r2SCAN+SOC run on Cu2YLaO2Se2 in P4mm, tetragonal, mobile holes (h⁺) finished: highest power factor over relaxation time (300 K) = 8.9 ×10¹⁰ W/(m K² s), highest power factor over relaxation time (600 K) = 23 ×10¹⁰ W/(m K² s), highest power factor over relaxation time (900 K) = 34 ×10¹⁰ W/(m K² s)